Calculated properties

When ordered Hf0.5Ti1.5Si0.25Ge0.75 in C2 is calculated with PET-OMat-S (machine-learned potential), the lowest optical phonon at the zone centre (negative if imaginary) is 101.1 cm⁻¹.